Computed values

[DFT-HSE06] Zn4HfSnO8 (space group P2/m, #10): a-axis length = 5.211 Å, b-axis lattice constant = 3.253 Å, cell length c = 9.657 Å